PET-OMat-S (machine-learned potential) predicts that Sr2Fe3O3S2 (Pbam, no. 55) (remark: doubtful: it relaxed to a cell whose proportions differ from the given one's by over 8%) has a volume per atom of 16 Å3/atom.
r2SCAN predicts that Nb6MoPd (Cmmm) (at 6 GPa) has a volume per atom of 17 Å3/atom.
PBEsol predicts that Cs2CuAuCl2Br4 (I4/mmm) (-2% uniaxial strain along [100]) has a volume per atom of 30 Å3/atom.
optB88-vdW predicts that Mg6SnSiNF (F-43m, no. 216) has a volume per atom of 17 Å3/atom.
WC gives CrB-type yttrium monosilicide (Cmcm, no. 63) a volume per atom of 21 Å3/atom.
PET-MAD-S 1.6 (machine-learned potential) predicts that SrPbCl6 (R-3) has a volume per atom of 31 Å3/atom.
PBEsol+U gives RaSrCaFeSe6 (F-43m, no. 216) a volume per atom of 27 Å3/atom.
PBEsol predicts that Pd2Au3CuIn3 (P-62m, no. 189) (pressurized to 5 GPa) has a volume per atom of 16 Å3/atom.